monoclinic Hf$_{0.5}$Zr$_{0.5}$O$_2$, space group P21/c, with Ti substituted on 6.25% of the cation sublattice, clamped to the polar phase's (111) plane at +3% biaxial strain, in its own lowest orientation, one quasi-random Hf15Zr15Ti2O64 cell by PBEsol (remark: not checked against measurements) -> min(a$_{pc}$, b$_{pc}$, c$_{pc}$) 4.950 Å, intermediate pseudocubic lattice parameter 5.125 Å, maximum pseudocubic lattice parameter 5.318 Å
t-phase HfO$_2$ (space group P42/nmc) with 6.25 cation% Ca and 6.25 cation% Mo, stress-free, one quasi-random Hf28Ca2Mo2O64 cell by LDA (remark: not checked against measurements; the tetragonal cell is distorted, and is tetragonal only on average) -> min(a$_{pc}$, b$_{pc}$, c$_{pc}$) 5.030 Å, intermediate pseudocubic lattice parameter 5.052 Å, maximum pseudocubic lattice parameter 5.106 Å
(La,Ge):ZrO$_2$, tetragonal P42/nmc, 6.25% La plus 3.12% Ge cation-site substitution with compensating vacancies on 1.56% of O sites, stress-free, one quasi-random Zr29La2GeO63 cell by r2SCAN+rVV10 (remark: not checked against measurements) -> min(a$_{pc}$, b$_{pc}$, c$_{pc}$) 5.121 Å, intermediate pseudocubic lattice parameter 5.128 Å, maximum pseudocubic lattice parameter 5.203 Å
monoclinic (P21/c) Hf0.5Zr0.5O2 with Gd on 3.12% of the cation sites and Ta on 3.12% of the cation sites, stress-free, one quasi-random Hf15Zr15GdTaO64 cell by PBEsol (remark: not checked against measurements) -> min(a$_{pc}$, b$_{pc}$, c$_{pc}$) 5.119 Å, intermediate pseudocubic lattice parameter 5.201 Å, maximum pseudocubic lattice parameter 5.286 Å
(Y, Sc)-codoped ZrO$_2$ in the antipolar Pbca structure (3.12% and 3.12% cation substitution, respectively, with compensating vacancies at 1.56% of O sites), stress-free, one quasi-random Zr30YScO63 cell by PBEsol (remark: not checked against measurements) -> min(a$_{pc}$, b$_{pc}$, c$_{pc}$) 5.033 Å, intermediate pseudocubic lattice parameter 5.091 Å, maximum pseudocubic lattice parameter 5.249 Å
vacancy-compensated Y-doped ZrO$_2$ in the antipolar Pbca structure, 12.5% Y on cation sites, 3.12% V_O on O sites, stress-free, one quasi-random Zr28Y4O62 cell by r²SCAN -> min(a$_{pc}$, b$_{pc}$, c$_{pc}$) 5.095 Å, intermediate pseudocubic lattice parameter 5.157 Å, maximum pseudocubic lattice parameter 5.283 Å
P21/c HfO$_2$ with 3.12% of the cations replaced by Y and 3.12% by Nb, stress-free, one quasi-random Hf30YNbO64 cell by HSE06 (remark: not checked against measurements) -> min(a$_{pc}$, b$_{pc}$, c$_{pc}$) 5.132 Å, intermediate pseudocubic lattice parameter 5.177 Å, maximum pseudocubic lattice parameter 5.307 Å
tetragonal (P42/nmc) ZrO2 with Er on 6.25% of the cation sites and compensating vacancies on 1.56% of the O sites, clamped to the polar phase's (111) plane at 0% biaxial strain, in its own lowest orientation, one quasi-random Zr30Er2O63 cell by r2SCAN+rVV10 (remark: not checked against measurements) -> min(a$_{pc}$, b$_{pc}$, c$_{pc}$) 5.093 Å, intermediate pseudocubic lattice parameter 5.103 Å, maximum pseudocubic lattice parameter 5.201 Å
vacancy-compensated Sc-doped ZrO$_2$ in the antipolar Pbca structure, 6.25% Sc on cation sites, 1.56% V_O on O sites, clamped to the polar phase's (111) plane at -2% biaxial strain, in its own lowest orientation, one quasi-random Zr30Sc2O63 cell by LDA (remark: not checked against measurements) -> min(a$_{pc}$, b$_{pc}$, c$_{pc}$) 4.960 Å, intermediate pseudocubic lattice parameter 5.007 Å, maximum pseudocubic lattice parameter 5.159 Å
antipolar Pbca-Hf$_{0.5}$Zr$_{0.5}$O$_2$ with 12.5% of the host cations replaced by scandium and 12.5% by niobium, stress-free, one quasi-random Hf12Zr12Sc4Nb4O64 cell by r2SCAN+rVV10 (remark: not checked against measurements) -> min(a$_{pc}$, b$_{pc}$, c$_{pc}$) 4.982 Å, intermediate pseudocubic lattice parameter 5.045 Å, maximum pseudocubic lattice parameter 5.214 Å
In-doped m-ZrO$_2$ (P21/c), 6.25 cat% In, with 1.56% compensating O vacancies, clamped to the polar phase's (001) plane at +2% biaxial strain, in its own lowest orientation, one quasi-random Zr30In2O63 cell by PBEsol (remark: not checked against measurements) -> min(a$_{pc}$, b$_{pc}$, c$_{pc}$) 5.152 Å, intermediate pseudocubic lattice parameter 5.161 Å, maximum pseudocubic lattice parameter 5.362 Å
monoclinic (P21/c) ZrO2 with Be on 3.12% of the cation sites and compensating vacancies on 1.56% of the O sites, clamped to the polar phase's (001) plane at -2% biaxial strain, in its own lowest orientation, one quasi-random Zr31BeO63 cell by LDA (remark: not checked against measurements) -> min(a$_{pc}$, b$_{pc}$, c$_{pc}$) 4.934 Å, intermediate pseudocubic lattice parameter 5.104 Å, maximum pseudocubic lattice parameter 5.312 Å
Ti-doped tetragonal ZrO$_2$ (P42/nmc) with 6.25% of the cation sites substituted, clamped to the polar phase's (001) plane at -3% biaxial strain, in its own lowest orientation, one quasi-random Zr30Ti2O64 cell by LDA (remark: not checked against measurements) -> min(a$_{pc}$, b$_{pc}$, c$_{pc}$) 4.845 Å, intermediate pseudocubic lattice parameter 5.045 Å, maximum pseudocubic lattice parameter 5.166 Å
Hf$_{0.5}$Zr$_{0.5}$O$_2$ (Pca2₁) doped with Ce at 6.25% of the cation sublattice, clamped to the polar phase's (001) plane at -3% biaxial strain, in its own lowest orientation, one quasi-random Hf15Zr15Ce2O64 cell by r2SCAN+rVV10 (remark: not checked against measurements) -> min(a$_{pc}$, b$_{pc}$, c$_{pc}$) 4.915 Å, intermediate pseudocubic lattice parameter 5.112 Å, maximum pseudocubic lattice parameter 5.329 Å
tetragonal (P42/nmc) HfO2 with Dy on 12.5% of the cation sites and compensating vacancies on 3.12% of the O sites, stress-free, one quasi-random Hf28Dy4O62 cell by r2SCAN+rVV10 (remark: not checked against measurements; the tetragonal cell is distorted, and is tetragonal only on average) -> min(a$_{pc}$, b$_{pc}$, c$_{pc}$) 5.106 Å, intermediate pseudocubic lattice parameter 5.109 Å, maximum pseudocubic lattice parameter 5.129 Å
tetragonal (P42/nmc) ZrO2 with N on 3.12% of the anion sites and compensating vacancies on 1.56% of the O sites, clamped to the polar phase's (111) plane at +2% biaxial strain, in its own lowest orientation, Zr32O61N2 cell by PBEsol (remark: not checked against measurements; the tetragonal cell is distorted, and is tetragonal only on average) -> min(a$_{pc}$, b$_{pc}$, c$_{pc}$) 5.105 Å, intermediate pseudocubic lattice parameter 5.130 Å, maximum pseudocubic lattice parameter 5.210 Å
Sm-doped m-ZrO$_2$ (P21/c), 6.25 cat% Sm, with 1.56% compensating O vacancies, stress-free, one quasi-random Zr30Sm2O63 cell by r²SCAN (remark: not checked against measurements) -> min(a$_{pc}$, b$_{pc}$, c$_{pc}$) 5.198 Å, intermediate pseudocubic lattice parameter 5.234 Å, maximum pseudocubic lattice parameter 5.368 Å
Pbca-phase ZrO$_2$:Ge (Ge on 6.25% of cation sites) containing uncompensated vacancies on 3.12% of O sites, stress-free, one quasi-random Zr30Ge2O62 cell by LDA (remark: not checked against measurements) -> min(a$_{pc}$, b$_{pc}$, c$_{pc}$) 4.976 Å, intermediate pseudocubic lattice parameter 5.055 Å, maximum pseudocubic lattice parameter 5.216 Å
antipolar orthorhombic (Pbca) HfO2 with B on 6.25% of the cation sites and compensating vacancies on 1.56% of the O sites, stress-free, one quasi-random Hf30B2O63 cell by LDA (remark: not checked against measurements) -> min(a$_{pc}$, b$_{pc}$, c$_{pc}$) 4.981 Å, intermediate pseudocubic lattice parameter 4.983 Å, maximum pseudocubic lattice parameter 5.159 Å
Gd-doped polar orthorhombic Hf$_{0.5}$Zr$_{0.5}$O$_2$ (Pca2₁) with Gd on 6.25% of cation sites and charge-compensating vacancies on 1.56% of O sites, clamped to the polar phase's (001) plane at 0% biaxial strain, in its own lowest orientation, one quasi-random Hf15Zr15Gd2O63 cell by r²SCAN (remark: not checked against measurements) -> min(a$_{pc}$, b$_{pc}$, c$_{pc}$) 5.070 Å, intermediate pseudocubic lattice parameter 5.110 Å, maximum pseudocubic lattice parameter 5.284 Å
Ge-doped tetragonal ZrO$_2$ (P42/nmc) with 6.25% of the cation sites substituted, stress-free, one quasi-random Zr30Ge2O64 cell by LDA (remark: not checked against measurements) -> min(a$_{pc}$, b$_{pc}$, c$_{pc}$) 5.019 Å, intermediate pseudocubic lattice parameter 5.041 Å, maximum pseudocubic lattice parameter 5.093 Å
antipolar Pbca-HfO$_2$ with 12.5% of the host cations replaced by yttrium and 12.5% by tantalum, stress-free, one quasi-random Hf24Y4Ta4O64 cell by r2SCAN+rVV10 (remark: not checked against measurements) -> min(a$_{pc}$, b$_{pc}$, c$_{pc}$) 5.014 Å, intermediate pseudocubic lattice parameter 5.072 Å, maximum pseudocubic lattice parameter 5.231 Å
Al/Gd co-doped o-HfO$_2$ (nonpolar Pbcn, 3.12 cation% Al, 3.12 cation% Gd, 1.56% of O sites vacant for charge compensation), stress-free, one quasi-random Hf30AlGdO63 cell by PBEsol (remark: not checked against measurements) -> min(a$_{pc}$, b$_{pc}$, c$_{pc}$) 4.949 Å, intermediate pseudocubic lattice parameter 5.177 Å, maximum pseudocubic lattice parameter 5.637 Å
vacancy-compensated Sr-doped HfO$_2$ in the antipolar Pbca structure, 3.12% Sr on cation sites, 1.56% V_O on O sites, clamped to the polar phase's (111) plane at +2% biaxial strain, in its own lowest orientation, one quasi-random Hf31SrO63 cell by r²SCAN (remark: not checked against measurements) -> min(a$_{pc}$, b$_{pc}$, c$_{pc}$) 5.075 Å, intermediate pseudocubic lattice parameter 5.123 Å, maximum pseudocubic lattice parameter 5.293 Å
nonpolar orthorhombic Pbcn Hf$_{0.5}$Zr$_{0.5}$O$_2$ co-doped with 3.12% Gd on the cation sublattice and 1.56% F on the anion sublattice, stress-free, one quasi-random Zr16Hf15GdO63F cell by PBEsol (remark: not checked against measurements) -> min(a$_{pc}$, b$_{pc}$, c$_{pc}$) 4.970 Å, intermediate pseudocubic lattice parameter 5.203 Å, maximum pseudocubic lattice parameter 5.684 Å
(Al,Ce):HfO$_2$, tetragonal P42/nmc, 6.25% Al plus 3.12% Ce cation-site substitution with compensating vacancies on 1.56% of O sites, stress-free, one quasi-random Hf29Al2CeO63 cell by PBEsol (remark: not checked against measurements; the tetragonal cell is distorted, and is tetragonal only on average) -> min(a$_{pc}$, b$_{pc}$, c$_{pc}$) 5.052 Å, intermediate pseudocubic lattice parameter 5.072 Å, maximum pseudocubic lattice parameter 5.178 Å
Ca-doped polar orthorhombic ZrO$_2$ (Pca2₁) with Ca on 3.12% of cation sites and charge-compensating vacancies on 1.56% of O sites, clamped to the polar phase's (001) plane at -2% biaxial strain, in its own lowest orientation, one quasi-random Zr31CaO63 cell by r²SCAN (remark: not checked against measurements) -> min(a$_{pc}$, b$_{pc}$, c$_{pc}$) 4.974 Å, intermediate pseudocubic lattice parameter 5.182 Å, maximum pseudocubic lattice parameter 5.311 Å
monoclinic (P21/c) HfO2 with Er on 6.25% of the cation sites and compensating vacancies on 1.56% of the O sites, clamped to the polar phase's (001) plane at -2% biaxial strain, in its own lowest orientation, one quasi-random Hf30Er2O63 cell by PBEsol (remark: not checked against measurements) -> min(a$_{pc}$, b$_{pc}$, c$_{pc}$) 4.931 Å, intermediate pseudocubic lattice parameter 5.135 Å, maximum pseudocubic lattice parameter 5.373 Å
tetragonal P42/nmc Hf$_{0.5}$Zr$_{0.5}$O$_2$ with Gd substituting 6.25% of the cation sites and charge-compensating vacancies on 1.56% of the O sites, stress-free, one quasi-random Hf15Zr15Gd2O63 cell by HSE06 (remark: not checked against measurements; the tetragonal cell is distorted, and is tetragonal only on average) -> min(a$_{pc}$, b$_{pc}$, c$_{pc}$) 5.103 Å, intermediate pseudocubic lattice parameter 5.109 Å, maximum pseudocubic lattice parameter 5.186 Å
HfO$_2$, o-phase, Pbca, antipolar, clamped to the polar phase's (011) plane at -2% biaxial strain, in its own lowest orientation by r2SCAN+rVV10 (remark: not checked against measurements) -> min(a$_{pc}$, b$_{pc}$, c$_{pc}$) 4.995 Å, intermediate pseudocubic lattice parameter 5.037 Å, maximum pseudocubic lattice parameter 5.126 Å
antipolar Pbca-Hf$_{0.5}$Zr$_{0.5}$O$_2$ with 12.5% of the host cations replaced by gadolinium and 12.5% by tantalum, stress-free, one quasi-random Hf12Zr12Gd4Ta4O64 cell by r²SCAN (remark: not checked against measurements) -> min(a$_{pc}$, b$_{pc}$, c$_{pc}$) 5.056 Å, intermediate pseudocubic lattice parameter 5.113 Å, maximum pseudocubic lattice parameter 5.266 Å
tetragonal (P42/nmc) Hf0.5Zr0.5O2 with Ca on 3.12% of the cation sites and compensating vacancies on 1.56% of the O sites, clamped to the polar phase's (111) plane at +2% biaxial strain, in its own lowest orientation, one quasi-random Zr16Hf15CaO63 cell by LDA (remark: not checked against measurements; the tetragonal cell is distorted, and is tetragonal only on average) -> min(a$_{pc}$, b$_{pc}$, c$_{pc}$) 5.052 Å, intermediate pseudocubic lattice parameter 5.053 Å, maximum pseudocubic lattice parameter 5.161 Å